Within r²SCAN+U, MnFeSbO$_6$ in Pmn2$_1$ is found to have an average volume per atom of 10.5 Å^3/atom.

TiTa$_3$S$_6$ in P6$_3$22 was studied in r²SCAN+rVV10, where its average volume per atom equals 17.8 Å^3/atom.

YCoMnO$_5$ in P4/mmm was studied in r²SCAN+U, where its average volume per atom equals 13.0 Å^3/atom.

barium cobalt telluride (BaCoTe3) in P2_1/c, No. 14 was studied in r2SCAN, where its average volume per atom equals 31.2 Å^3/atom.